Relaxed structures from a DFT study of these cases:
- the reaction Si* + H(Me2amd)(g) → Si(Me2amd)* + H* (on O) (Me2amd = N,N'-dimethylacetamidinate) at a top Si atom (originally bonded to 4 O) on amorphous SiO2 with 1.4 free OH per nm²
- a top Si atom (originally bonded to 4 O) carrying 1 Me2amd (the surface has 1 H on its O atoms; Me2amd = N,N'-dimethylacetamidinate) on amorphous SiO2 with 1.4 free OH per nm²

They can include metastable forms and reference structures, such as a clean host or a free molecule. Learned potentials proposed many of the starting structures, and made any amorphous part.

A slab (C4H18N2O58Si29), relaxed in r2SCAN+rVV10 with the first 34 atoms held:
111
Lattice="12.0481 0 0 -0.1842 12.0409 0 0 0 30" pbc="T T F"
H 6.495 8.504 6
H 1.397 2.37 6.221
H 5.891 4.253 6.189
H 11.44 11.547 6.235
O 0.269 11.591 6.618
O 0.771 2.226 6.933
O 8.161 3.645 7.092
H 10.633 4.226 7.212
Si 6.606 3.958 7.436
Si 6.571 8.685 7.449
Si 0.771 0.764 7.654
O 7.192 10.182 7.744
H 2.94 4.14 7.884
Si 9.444 3.98 8.027
O 5.941 2.668 8.148
O 7.549 7.546 8.092
O 5.076 8.57 8.086
O 2.237 0.405 8.21
O 6.488 5.182 8.481
O 9.145 0.083 8.704
O 11.695 0.874 8.784
O 9.067 5.368 8.81
O 3.884 10.753 8.875
O 9.703 2.679 8.951
Si 7.654 6.183 8.968
Si 7.948 10.878 9.001
Si 3.326 0.06 9.346
Si 10.2 1.178 9.301
Si 4.285 9.267 9.312
O 8.806 9.659 9.647
O 2.968 8.441 9.835
O 6.863 11.426 10.101
O 5.329 9.28 10.562
O 2.308 11.819 10.685
Si 3.019 4.311 9.357
O 4.463 1.147 9.637
Si 5.337 2.48 9.616
O 3.016 5.888 9.639
O 4.404 3.722 10.014
O 1.786 3.537 10.07
O 6.662 2.363 10.547
O 7.351 6.423 10.543
Si 2.835 7.069 10.719
O 10.35 1.07 10.883
Si 9.135 9.512 11.272
O 9.094 3.265 11.52
O 11.763 3.244 11.607
Si 1.342 3.361 11.633
O 1.514 6.85 11.59
Si 7.679 2.542 11.748
O 4.137 7.154 11.714
O 10.57 10.092 11.723
Si 7.055 11.6 11.695
Si 10.454 2.38 11.838
O 8.991 7.986 11.778
Si 7.688 7.039 11.998
Si 5.043 8.473 11.971
Si 1.984 0.34 12.12
O 7.994 10.364 12.085
O 8.133 0.944 12.189
O 1.985 1.958 12.162
O 0.288 11.894 12.448
O 1.801 4.608 12.511
O 6.461 7.957 12.547
O 5.742 11.917 12.579
O 6.912 3.165 12.986
O 4.288 9.467 12.985
Si 11.217 10.864 13.017
O 7.942 5.905 13.122
Si 1.259 6.137 13.119
O 2.862 11.797 13.192
O 10.309 1.78 13.309
O 11.709 5.809 13.395
H 3.79 5.246 13.652
O 1.435 7.684 13.821
Si 9.073 0.711 13.885
Si 3.606 10.576 13.95
O 9.972 11.506 13.869
O -0.066 9.857 14.009
Si 6.159 0.124 14.233
H 11.008 2.83 14.362
O 7.548 11.787 14.4
Si 7.148 2.786 14.556
Si 11.198 5.077 14.741
C 3.517 5.363 14.697
Si 8.061 5.592 14.72
Si 1.124 8.973 14.676
O 5.967 1.665 14.798
O 8.54 2.007 14.818
N 2.064 5.544 14.781
O 11.514 3.509 14.852
O 2.492 9.856 14.859
O 4.817 11.224 14.858
O 9.637 5.402 15.034
H 4.057 6.225 15.099
O 7.226 4.258 15.224
H 3.839 4.46 15.219
H 7.484 7.682 15.281
O 7.415 6.783 15.607
C 1.483 5.62 15.956
N 0.133 5.709 16.055
O 0.643 8.59 16.193
H 0.314 9.331 16.706
H 3.314 5.401 17.069
C 2.269 5.636 17.227
H 10.512 6.147 17.209
C 11.568 5.938 17.36
H 2.205 6.64 17.655
H -0.032 6.801 17.847
H 1.851 4.94 17.953
H 11.652 5.063 18.012

A slab (C4H18N2O58Si29), relaxed in r2SCAN+rVV10 with the first 34 atoms held:
111
Lattice="12.0481 0 0 -0.1842 12.0409 0 0 0 30" pbc="T T F"
H 6.495 8.504 6
H 1.397 2.37 6.221
H 5.891 4.253 6.189
H 11.44 11.547 6.235
O 0.269 11.591 6.618
O 0.771 2.226 6.933
O 8.161 3.645 7.092
H 10.633 4.226 7.212
Si 6.606 3.958 7.436
Si 6.571 8.685 7.449
Si 0.771 0.764 7.654
O 7.192 10.182 7.744
H 2.94 4.14 7.884
Si 9.444 3.98 8.027
O 5.941 2.668 8.148
O 7.549 7.546 8.092
O 5.076 8.57 8.086
O 2.237 0.405 8.21
O 6.488 5.182 8.481
O 9.145 0.083 8.704
O 11.695 0.874 8.784
O 9.067 5.368 8.81
O 3.884 10.753 8.875
O 9.703 2.679 8.951
Si 7.654 6.183 8.968
Si 7.948 10.878 9.001
Si 3.326 0.06 9.346
Si 10.2 1.178 9.301
Si 4.285 9.267 9.312
O 8.806 9.659 9.647
O 2.968 8.441 9.835
O 6.863 11.426 10.101
O 5.329 9.28 10.562
O 2.308 11.819 10.685
Si 3.035 4.317 9.358
O 4.468 1.142 9.637
Si 5.345 2.474 9.618
O 3.071 5.897 9.615
O 4.41 3.714 10.019
O 1.795 3.581 10.098
O 6.674 2.358 10.545
O 7.345 6.424 10.541
Si 2.833 7.062 10.702
O 10.362 1.073 10.882
Si 9.137 9.51 11.271
O 9.104 3.261 11.529
O 1.49 6.787 11.523
O 11.77 3.255 11.622
Si 7.689 2.534 11.749
Si 1.35 3.372 11.654
O 4.112 7.165 11.727
O 10.574 10.087 11.715
Si 7.06 11.598 11.695
Si 10.466 2.377 11.844
O 8.985 7.984 11.778
Si 7.678 7.042 11.995
Si 5.031 8.479 11.973
Si 1.989 0.338 12.124
O 7.996 10.36 12.084
O 8.146 0.938 12.186
O 1.987 1.959 12.161
O 6.448 7.955 12.546
O 0.297 11.884 12.456
O 1.8 4.6 12.571
O 5.752 11.919 12.583
O 6.918 3.154 12.986
O 4.288 9.478 12.988
Si 11.232 10.842 13.017
O 7.923 5.901 13.115
Si 1.262 6.155 13.094
O 2.873 11.805 13.196
O 10.328 1.77 13.313
O 11.71 5.871 13.412
H 3.801 5.56 13.695
O 1.532 7.705 13.72
Si 9.091 0.697 13.888
O 9.988 11.491 13.866
O -0.043 9.805 13.969
Si 3.61 10.584 13.96
Si 6.173 0.118 14.237
H 10.996 2.845 14.352
O 7.562 11.78 14.401
Si 7.16 2.776 14.556
Si 11.173 5.105 14.728
C 3.494 5.439 14.732
Si 8.036 5.596 14.713
Si 1.165 8.95 14.65
O 5.981 1.658 14.805
O 8.555 2.002 14.813
O 11.498 3.54 14.827
N 2.035 5.583 14.814
O 2.499 9.866 14.872
O 4.828 11.223 14.863
H 3.812 4.444 15.049
O 9.618 5.436 15.025
O 7.231 4.25 15.223
H 4.004 6.197 15.329
H 7.433 7.681 15.281
O 7.375 6.777 15.599
C 1.452 5.551 15.978
N 0.088 5.718 16.079
H 0.206 7.708 16.169
O 0.713 8.53 16.154
H 3.229 5.012 17.058
C 2.225 5.375 17.245
H 10.477 5.965 17.311
C 11.515 5.656 17.41
H 11.533 4.645 17.827
H 2.302 6.34 17.755
H 1.72 4.683 17.916
H -0.042 6.34 18.102

A slab (C4H18N2O58Si29), relaxed in r2SCAN+rVV10 with the first 34 atoms held:
111
Lattice="12.0481 0 0 -0.1842 12.0409 0 0 0 30" pbc="T T F"
H 6.495 8.504 6
H 1.397 2.37 6.221
H 5.891 4.253 6.189
H 11.44 11.547 6.235
O 0.269 11.591 6.618
O 0.771 2.226 6.933
O 8.161 3.645 7.092
H 10.633 4.226 7.212
Si 6.606 3.958 7.436
Si 6.571 8.685 7.449
Si 0.771 0.764 7.654
O 7.192 10.182 7.744
H 2.94 4.14 7.884
Si 9.444 3.98 8.027
O 5.941 2.668 8.148
O 7.549 7.546 8.092
O 5.076 8.57 8.086
O 2.237 0.405 8.21
O 6.488 5.182 8.481
O 9.145 0.083 8.704
O 11.695 0.874 8.784
O 9.067 5.368 8.81
O 3.884 10.753 8.875
O 9.703 2.679 8.951
Si 7.654 6.183 8.968
Si 7.948 10.878 9.001
Si 3.326 0.06 9.346
Si 10.2 1.178 9.301
Si 4.285 9.267 9.312
O 8.806 9.659 9.647
O 2.968 8.441 9.835
O 6.863 11.426 10.101
O 5.329 9.28 10.562
O 2.308 11.819 10.685
Si 3.027 4.294 9.383
O 4.459 1.15 9.64
Si 5.361 2.469 9.623
O 2.986 5.878 9.631
O 4.423 3.717 10.016
O 1.82 3.59 10.217
O 6.702 2.332 10.524
O 7.299 6.431 10.519
Si 2.806 7.075 10.68
O 10.404 1.084 10.882
Si 9.132 9.433 11.266
O 1.376 6.94 11.446
O 9.096 3.206 11.601
O 11.758 3.27 11.702
O 4.065 7.133 11.711
O 10.586 9.986 11.708
Si 7.08 11.535 11.697
Si 7.688 2.449 11.765
Si 1.332 3.375 11.761
O 8.956 7.907 11.776
Si 10.47 2.344 11.906
Si 5.016 8.439 11.943
Si 7.621 6.99 12.001
O 8.007 10.293 12.076
Si 2.002 0.305 12.153
O 8.179 0.855 12.168
O 1.937 1.94 12.252
O 6.42 7.946 12.529
O 0.355 11.737 12.507
O 5.779 11.824 12.602
O 1.74 4.695 12.661
Si 1.069 6.205 12.882
O 4.23 9.452 12.89
O 6.845 2.971 12.991
O 7.711 5.779 13.05
Si 11.275 10.68 13.023
O 2.915 11.803 13.215
O 10.378 1.677 13.354
O 11.599 5.928 13.378
Si 9.142 0.599 13.906
O 0.013 9.519 13.865
Si 3.632 10.529 13.914
O 10.061 11.378 13.887
O 1.621 7.312 13.967
Si 6.033 12.01 14.257
O 7.619 11.654 14.393
H 11.262 2.889 14.453
Si 7.106 2.626 14.567
O 9.487 4.855 14.609
Si 7.958 5.37 14.619
Si 1.225 8.753 14.645
O 11.801 3.651 14.724
Si 11.066 5.099 14.701
O 8.537 1.896 14.8
O 2.517 9.736 14.755
O 5.975 1.477 14.856
O 4.862 11.062 14.856
O 7.056 4.108 15.193
H 9.048 9.323 15.356
O 7.678 6.599 15.606
H 8.546 7.063 15.723
N 10.156 7.624 15.821
N 11.488 5.811 16.239
O 0.871 8.53 16.218
C 9.63 8.933 16.191
H 10.439 9.644 16.388
H 0.76 4.246 16.631
C 10.891 6.977 16.665
H 1.458 9.034 16.785
C 0.406 5.148 17.118
H 8.97 8.908 17.067
H 1.262 5.8 17.31
H -0.045 4.864 18.072
C 11.095 7.368 18.099
H 10.761 8.385 18.273
H 0.086 7.282 18.403
H 10.508 6.698 18.734

A slab (C4H18N2O58Si29), relaxed in r2SCAN+rVV10 with the first 34 atoms held:
111
Lattice="12.0481 0 0 -0.1842 12.0409 0 0 0 30" pbc="T T F"
H 6.495 8.504 6
H 1.397 2.37 6.221
H 5.891 4.253 6.189
H 11.44 11.547 6.235
O 0.269 11.591 6.618
O 0.771 2.226 6.933
O 8.161 3.645 7.092
H 10.633 4.226 7.212
Si 6.606 3.958 7.436
Si 6.571 8.685 7.449
Si 0.771 0.764 7.654
O 7.192 10.182 7.744
H 2.94 4.14 7.884
Si 9.444 3.98 8.027
O 5.941 2.668 8.148
O 7.549 7.546 8.092
O 5.076 8.57 8.086
O 2.237 0.405 8.21
O 6.488 5.182 8.481
O 9.145 0.083 8.704
O 11.695 0.874 8.784
O 9.067 5.368 8.81
O 3.884 10.753 8.875
O 9.703 2.679 8.951
Si 7.654 6.183 8.968
Si 7.948 10.878 9.001
Si 3.326 0.06 9.346
Si 10.2 1.178 9.301
Si 4.285 9.267 9.312
O 8.806 9.659 9.647
O 2.968 8.441 9.835
O 6.863 11.426 10.101
O 5.329 9.28 10.562
O 2.308 11.819 10.685
Si 3.023 4.293 9.381
O 4.459 1.152 9.64
Si 5.358 2.472 9.623
O 2.979 5.878 9.629
O 4.42 3.72 10.014
O 1.819 3.583 10.21
O 6.693 2.339 10.534
O 7.31 6.422 10.527
Si 2.803 7.073 10.679
O 10.394 1.08 10.883
Si 9.138 9.44 11.263
O 1.374 6.944 11.445
O 9.095 3.208 11.591
O 11.762 3.253 11.697
O 4.069 7.126 11.704
O 10.59 9.997 11.695
Si 7.077 11.533 11.696
Si 7.689 2.452 11.767
Si 1.335 3.37 11.757
O 8.964 7.915 11.77
Si 10.466 2.342 11.906
Si 5.014 8.435 11.939
Si 7.631 7.003 12.004
O 8.011 10.295 12.074
Si 2 0.305 12.152
O 8.168 0.857 12.172
O 1.952 1.94 12.251
O 6.421 7.951 12.526
O 0.343 11.76 12.492
O 5.77 11.809 12.596
O 1.738 4.692 12.65
Si 1.035 6.192 12.866
O 4.219 9.44 12.886
O 6.864 2.981 13.005
Si 11.275 10.693 13.01
O 7.734 5.823 13.088
O 2.894 11.781 13.224
O 11.556 5.881 13.3
O 10.357 1.688 13.357
O 0.021 9.541 13.846
Si 9.136 0.595 13.906
Si 3.614 10.505 13.918
O 10.06 11.386 13.874
O 1.558 7.289 13.977
Si 6.024 11.988 14.25
O 7.611 11.64 14.384
H 11.252 2.918 14.49
Si 7.104 2.6 14.575
Si 7.928 5.358 14.64
Si 1.192 8.739 14.649
O 9.443 4.837 14.66
Si 11.03 5.134 14.681
H 8.809 8.996 14.67
O 5.965 1.457 14.845
O 8.53 1.872 14.825
O 11.779 3.689 14.752
O 2.512 9.695 14.761
O 4.852 11.041 14.853
O 7.038 4.075 15.219
N 10.128 7.568 15.421
O 7.457 6.557 15.623
C 9.34 8.77 15.595
H 9.98 9.632 15.816
N 11.443 5.898 16.174
O 0.823 8.538 16.222
H 6.806 6.293 16.275
C 10.728 7.057 16.431
H 8.588 8.686 16.384
H 0.76 4.442 16.739
H 1.363 9.097 16.785
C 0.32 5.346 17.151
H 1.122 6.056 17.371
C 10.66 7.549 17.843
H 10.37 8.596 17.868
H 11.866 5.08 18.085
H 9.911 6.971 18.394
H 11.611 7.435 18.358

A slab (C4H18N2O58Si29), relaxed in r2SCAN+rVV10 with the first 34 atoms held:
111
Lattice="12.0481 0 0 -0.1842 12.0409 0 0 0 30" pbc="T T F"
H 6.495 8.504 6
H 1.397 2.37 6.221
H 5.891 4.253 6.189
H 11.44 11.547 6.235
O 0.269 11.591 6.618
O 0.771 2.226 6.933
O 8.161 3.645 7.092
H 10.633 4.226 7.212
Si 6.606 3.958 7.436
Si 6.571 8.685 7.449
Si 0.771 0.764 7.654
O 7.192 10.182 7.744
H 2.94 4.14 7.884
Si 9.444 3.98 8.027
O 5.941 2.668 8.148
O 7.549 7.546 8.092
O 5.076 8.57 8.086
O 2.237 0.405 8.21
O 6.488 5.182 8.481
O 9.145 0.083 8.704
O 11.695 0.874 8.784
O 9.067 5.368 8.81
O 3.884 10.753 8.875
O 9.703 2.679 8.951
Si 7.654 6.183 8.968
Si 7.948 10.878 9.001
Si 3.326 0.06 9.346
Si 10.2 1.178 9.301
Si 4.285 9.267 9.312
O 8.806 9.659 9.647
O 2.968 8.441 9.835
O 6.863 11.426 10.101
O 5.329 9.28 10.562
O 2.308 11.819 10.685
Si 3.052 4.295 9.37
O 4.47 1.138 9.641
Si 5.37 2.458 9.625
O 3.108 5.886 9.55
O 4.421 3.693 10.029
O 1.822 3.644 10.22
O 6.711 2.345 10.526
O 7.31 6.425 10.525
Si 2.835 7.043 10.622
O 10.421 1.103 10.881
O 1.378 6.776 11.29
Si 9.128 9.447 11.27
O 9.112 3.214 11.603
O 4.057 7.13 11.698
O 10.58 10.002 11.716
Si 7.073 11.547 11.697
Si 7.705 2.455 11.763
O 11.78 3.273 11.764
Si 1.354 3.377 11.759
O 8.955 7.921 11.783
Si 10.479 2.345 11.934
Si 5.001 8.441 11.947
Si 7.623 7 12.005
O 7.996 10.299 12.076
Si 2 0.299 12.152
O 8.172 0.862 12.153
O 1.963 1.939 12.239
O 6.405 7.934 12.529
O 0.342 11.76 12.506
O 5.767 11.837 12.597
O 1.785 4.661 12.702
Si 1.158 6.207 12.815
O 4.223 9.444 12.917
O 6.874 2.993 12.995
Si 11.27 10.696 13.034
O 7.754 5.809 13.077
O 2.895 11.787 13.226
O 10.362 1.651 13.356
O 11.712 5.993 13.402
O 1.792 7.46 13.653
Si 9.151 0.596 13.924
O 0.021 9.547 13.873
Si 3.617 10.522 13.945
O 10.056 11.362 13.919
Si 6.024 12.03 14.252
O 7.607 11.668 14.382
O 9.601 4.798 14.534
Si 7.131 2.638 14.568
Si 8.074 5.36 14.616
Si 1.259 8.727 14.554
O 5.976 1.507 14.848
O 8.541 1.887 14.828
Si 11.029 5.501 14.811
O 2.5 9.746 14.81
O 4.852 11.088 14.861
H 3.738 5.486 15.018
H 1.885 2.482 15.124
O 7.136 4.128 15.195
H 11.792 2.143 15.53
N -0.041 4.26 15.552
O 7.884 6.592 15.632
O 10.638 6.769 15.745
H 3.204 3.429 15.822
C 1.307 4.439 15.77
N 1.771 5.643 15.819
H 10.333 3.047 15.874
C 2.146 3.203 15.901
C 3.209 5.866 15.899
H 8.726 6.997 15.894
H 11.336 7.437 15.937
H 3.392 6.939 15.952
H 1.136 7.133 16.031
O 0.803 8.103 15.976
C 11.401 3.018 16.052
H 3.65 5.412 16.79
H 1.971 2.718 16.864
H 11.582 2.91 17.123

A slab (C4H18N2O58Si29), relaxed in r2SCAN+rVV10 with the first 34 atoms held:
111
Lattice="12.0481 0 0 -0.1842 12.0409 0 0 0 30" pbc="T T F"
H 6.495 8.504 6
H 1.397 2.37 6.221
H 5.891 4.253 6.189
H 11.44 11.547 6.235
O 0.269 11.591 6.618
O 0.771 2.226 6.933
O 8.161 3.645 7.092
H 10.633 4.226 7.212
Si 6.606 3.958 7.436
Si 6.571 8.685 7.449
Si 0.771 0.764 7.654
O 7.192 10.182 7.744
H 2.94 4.14 7.884
Si 9.444 3.98 8.027
O 5.941 2.668 8.148
O 7.549 7.546 8.092
O 5.076 8.57 8.086
O 2.237 0.405 8.21
O 6.488 5.182 8.481
O 9.145 0.083 8.704
O 11.695 0.874 8.784
O 9.067 5.368 8.81
O 3.884 10.753 8.875
O 9.703 2.679 8.951
Si 7.654 6.183 8.968
Si 7.948 10.878 9.001
Si 3.326 0.06 9.346
Si 10.2 1.178 9.301
Si 4.285 9.267 9.312
O 8.806 9.659 9.647
O 2.968 8.441 9.835
O 6.863 11.426 10.101
O 5.329 9.28 10.562
O 2.308 11.819 10.685
Si 3.002 4.287 9.355
O 4.46 1.149 9.641
Si 5.338 2.482 9.617
O 2.943 5.86 9.655
O 1.779 3.453 10.03
O 4.395 3.722 10.012
O 6.664 2.363 10.542
O 7.333 6.432 10.538
Si 2.828 7.069 10.71
O 10.366 1.079 10.885
Si 9.132 9.479 11.271
O 9.087 3.242 11.549
O 11.753 3.242 11.643
Si 1.326 3.333 11.592
O 1.512 6.931 11.607
O 4.147 7.129 11.684
O 10.574 10.052 11.718
Si 7.066 11.573 11.694
Si 7.679 2.503 11.751
O 8.976 7.955 11.788
Si 10.448 2.363 11.888
Si 7.65 7.031 12.008
Si 5.028 8.465 11.959
Si 1.99 0.321 12.129
O 8.003 10.339 12.08
O 8.137 0.909 12.175
O 1.959 1.945 12.188
O 1.811 4.634 12.38
O 6.441 7.975 12.544
O 0.315 11.831 12.48
O 5.751 11.859 12.588
O 6.888 3.078 12.996
O 4.219 9.434 12.959
Si 11.233 10.795 13.019
O 7.81 5.866 13.113
Si 1.303 6.127 13.083
O 2.885 11.806 13.204
O 10.318 1.742 13.345
O 11.743 5.918 13.356
Si 9.112 0.673 13.905
O 1.621 7.582 13.918
O -0.033 9.72 13.947
Si 3.611 10.56 13.946
O 10.015 11.452 13.898
H 3.776 6.258 14.084
Si 6.187 0.048 14.237
H 4.004 4.535 14.391
O 7.58 11.733 14.389
Si 7.12 2.704 14.565
O 9.643 4.757 14.559
Si 8.139 5.385 14.634
N 2.035 5.278 14.682
C 3.49 5.436 14.737
Si 11.11 5.398 14.737
Si 1.189 8.914 14.651
O 5.95 1.578 14.816
O 8.519 1.944 14.851
O 2.483 9.876 14.876
O 4.839 11.15 14.86
O 7.144 4.193 15.208
N 0.129 4.131 15.34
C 1.476 4.317 15.375
H 2.813 2.674 15.516
H 0.001 2.054 15.722
H 3.834 5.683 15.743
O 8.045 6.613 15.674
H 10.531 2.931 15.767
O 10.902 6.557 15.855
C 11.58 2.986 16.039
H 8.911 6.934 15.965
H 11.593 7.235 16.02
C 2.325 3.391 16.186
O 0.663 8.492 16.161
H 3.119 3.94 16.688
H 0.346 9.208 16.715
H 1.759 2.839 16.927
H 11.66 3.089 17.125

A slab (C4H18N2O58Si29), relaxed in r2SCAN+rVV10 with the first 34 atoms held:
111
Lattice="12.0481 0 0 -0.1842 12.0409 0 0 0 30" pbc="T T F"
H 6.495 8.504 6
H 1.397 2.37 6.221
H 5.891 4.253 6.189
H 11.44 11.547 6.235
O 0.269 11.591 6.618
O 0.771 2.226 6.933
O 8.161 3.645 7.092
H 10.633 4.226 7.212
Si 6.606 3.958 7.436
Si 6.571 8.685 7.449
Si 0.771 0.764 7.654
O 7.192 10.182 7.744
H 2.94 4.14 7.884
Si 9.444 3.98 8.027
O 5.941 2.668 8.148
O 7.549 7.546 8.092
O 5.076 8.57 8.086
O 2.237 0.405 8.21
O 6.488 5.182 8.481
O 9.145 0.083 8.704
O 11.695 0.874 8.784
O 9.067 5.368 8.81
O 3.884 10.753 8.875
O 9.703 2.679 8.951
Si 7.654 6.183 8.968
Si 7.948 10.878 9.001
Si 3.326 0.06 9.346
Si 10.2 1.178 9.301
Si 4.285 9.267 9.312
O 8.806 9.659 9.647
O 2.968 8.441 9.835
O 6.863 11.426 10.101
O 5.329 9.28 10.562
O 2.308 11.819 10.685
Si 3.009 4.291 9.354
O 4.46 1.148 9.639
Si 5.338 2.48 9.616
O 2.969 5.866 9.647
O 1.782 3.475 10.036
O 4.398 3.721 10.014
O 6.663 2.361 10.539
O 7.326 6.433 10.535
Si 2.838 7.066 10.708
O 10.355 1.077 10.887
Si 9.133 9.486 11.272
O 9.078 3.253 11.548
O 11.74 3.242 11.6
Si 1.311 3.335 11.591
O 1.519 6.909 11.593
O 4.15 7.13 11.69
O 10.575 10.044 11.748
Si 7.068 11.583 11.695
Si 7.67 2.517 11.752
O 8.974 7.958 11.776
Si 10.439 2.372 11.882
Si 7.648 7.036 12
Si 5.03 8.468 11.96
Si 1.995 0.322 12.129
O 8.009 10.35 12.082
O 8.129 0.925 12.181
O 1.935 1.941 12.173
O 1.778 4.619 12.415
O 6.447 7.986 12.545
O 0.339 11.792 12.51
O 5.752 11.86 12.588
O 6.869 3.105 12.987
O 4.221 9.44 12.955
Si 11.215 10.811 13.047
O 7.814 5.873 13.105
Si 1.234 6.12 13.062
O 11.66 5.861 13.237
O 2.914 11.832 13.19
O 10.317 1.764 13.342
H 3.752 5.447 13.775
Si 9.103 0.711 13.91
O 1.439 7.623 13.877
Si 3.615 10.575 13.931
O 9.993 11.48 13.899
O -0.129 9.733 14.051
Si 6.181 0.061 14.238
O 7.576 11.759 14.402
H 10.676 8.328 14.529
Si 7.099 2.726 14.556
Si 10.845 6.057 14.601
H 3.463 3.962 14.668
C 3.31 5.045 14.685
N 1.883 5.387 14.707
Si 7.988 5.481 14.683
Si 1.157 8.939 14.705
O 5.937 1.592 14.806
O 8.507 1.988 14.834
O 9.566 5.083 14.813
O 10.187 7.535 14.794
O 2.463 9.896 14.833
O 4.84 11.151 14.858
O 7.094 4.205 15.216
H 3.838 5.48 15.534
H 8.068 7.489 15.549
O 7.543 6.689 15.663
C 1.204 5.284 15.817
N 11.946 5.649 15.904
O 0.739 8.538 16.236
H 2.677 4.085 16.809
H 0.689 9.272 16.852
C 1.862 4.758 17.057
H 10.388 6.287 17.135
C 11.322 5.735 17.23
H 11.086 4.749 17.635
H 2.274 5.586 17.64
H 1.151 4.228 17.685
H -0.091 6.285 17.923
